Simulation summary

When SrBaO₄ (space group C2) (in the unit cell of SrCaO₄) is calculated with r2SCAN+D3(BJ)-ATM (remark: doubtful: this method may have relaxed the cell to another structure than the given one), the static dielectric constant ε_0 is 13.2. We ran evGW0@r2SCAN on K₂NaLiTeSe (space group I2₁2₁2₁) and found that its theoretical band gap E_g is 4.02 eV. When CaLiZrIn (space group F4̄3m) is calculated with optB88-vdW, the B_0 is 50 GPa. We ran TASK on Zn4SSe2Te (space group R3m) and found that its average electron effective mass is 0.19 m_0.